Simulation summary

1. Pt4CaGe12 (No. 204): DFT (r2SCAN) CIELAB lightness L* 73, CIE 1976 a* coordinate 3, CIE 1976 b* coordinate -5, chroma in the CIE L*a*b* colour space 6
2. Zn2PtCo (No. 123): DFT (r2SCAN) CIELAB lightness L* 83, CIE 1976 a* coordinate -1, CIE 1976 b* coordinate 4, chroma in the CIE L*a*b* colour space 4
3. Ga2ZnCu4Y (No. 166): DFT (r2SCAN) CIELAB lightness L* 82, CIE 1976 a* coordinate 10, CIE 1976 b* coordinate 13, chroma in the CIE L*a*b* colour space 17
4. In2ScLa (No. 123): DFT (r2SCAN) CIELAB lightness L* 82, CIE 1976 a* coordinate -2, CIE 1976 b* coordinate 4, chroma in the CIE L*a*b* colour space 5
5. ZnCuLa (No. 189): DFT (r2SCAN) CIELAB lightness L* 82, CIE 1976 a* coordinate 1, CIE 1976 b* coordinate 1, chroma in the CIE L*a*b* colour space 2
6. PdCa2Si3 (No. 191): DFT (r2SCAN) CIELAB lightness L* 70, CIE 1976 a* coordinate -5, CIE 1976 b* coordinate -2, chroma in the CIE L*a*b* colour space 6
7. Ca3Mg4Sn4 (Immm): DFT (r2SCAN) CIELAB lightness L* 81, CIE 1976 a* coordinate -4, CIE 1976 b* coordinate -2, chroma in the CIE L*a*b* colour space 4
8. La8As3TeSe4 (No. 166): r2SCAN+rVV10 CIELAB lightness L* 53, CIE 1976 a* coordinate -11, CIE 1976 b* coordinate -8, chroma in the CIE L*a*b* colour space 13